[r2SCAN] MnPd2Li (Fm-3m), neutral Pd vacancy, 32-atom cell: electronic density of states near the Fermi level (within about 0.4 eV) = 0.248 states/eV per atom, degree of spin polarisation around EF = -8.25 %, net spin magnetization integrated over the cell = 36.74 μB, largest local magnetic moment (spin contribution) = 4.113 μB
[LDA] Nb₃TaN₄ (Cm): electronic density of states near the Fermi level (within about 0.4 eV) = 0.151 states/eV per atom
[rev-vdW-DF2] NiCoSi₄ (R-3m), neutral cobalt antisite on the silicon site (Co_Si) (10-fold site), 24-atom simulation cell: electronic density of states near the Fermi level (within about 0.4 eV) = 0.362 states/eV per atom, degree of spin polarisation around EF = -6.16 %, net spin magnetization integrated over the cell = 1.49 μB, largest local magnetic moment (spin contribution) = 1.039 μB
[WC] Si₅C (I-4m2): electronic density of states near the Fermi level (within about 0.4 eV) = 0.104 states/eV per atom
[WC] Ag₆AuPd (P4/mmm): electronic density of states near the Fermi level (within about 0.4 eV) = 0.250 states/eV per atom
[r2SCAN+D3(BJ)] W₃Hf₃Sb₂ (R32), germanium substituting for antimony (Ge_Sb), 25% Ge substitution: electronic density of states near the Fermi level (within about 0.4 eV) = 0.538 states/eV per atom
[rev-vdW-DF2] VW₃S₈ (Pmm2), neutral vanadium antisite on the tungsten site (site 2 of 3), 24-atom simulation cell (remark: doubtful): electronic density of states near the Fermi level (within about 0.4 eV) = 0.354 states/eV per atom
[rev-vdW-DF2] ZrWSeTe₃ (P3m1), niobium substituting for zirconium (Nb_Zr), 1-in-4 replacement: electronic density of states near the Fermi level (within about 0.4 eV) = 0.499 states/eV per atom
[PBE] SrNbRu2Si2 (P4mm), Bi substituting for Si (site 2 of 2), 12.5% Bi: electronic density of states near the Fermi level (within about 0.4 eV) = 0.644 states/eV per atom
[optB88-vdW] MoWSi₄ (Cmme), neutral tungsten-site vacancy (V_W), 36-atom simulation cell: electronic density of states near the Fermi level (within about 0.4 eV) = 0.139 states/eV per atom
[revPBE] Fe₄AsP (P4mm) (remark: not the ground state): electronic density of states near the Fermi level (within about 0.4 eV) = 0.914 states/eV per atom, degree of spin polarisation around EF = -60.54 %, largest local magnetic moment (spin contribution) = 2.507 μB
[PBEsol] eta2-CuAl (C2/m), zinc substituting for copper (Zn_Cu) (site 2 of 3), 10% Zn substitution: electronic density of states near the Fermi level (within about 0.4 eV) = 0.223 states/eV per atom
[rev-vdW-DF2] NbWTe4 (P-6m2), I substituting for Te (next to 3 Nb), 1 in 16: electronic density of states near the Fermi level (within about 0.4 eV) = 0.339 states/eV per atom
[PBEsol] S-phase Al₂CuMg, cadmium substituting for magnesium (Cd_Mg), 1-in-12 replacement: electronic density of states near the Fermi level (within about 0.4 eV) = 0.271 states/eV per atom
[WC] CoNi2Si6 (Immm): electronic density of states near the Fermi level (within about 0.4 eV) = 0.170 states/eV per atom
[LDA] yttrium tetraboride (P4/mbm): electronic density of states near the Fermi level (within about 0.4 eV) = 0.113 states/eV per atom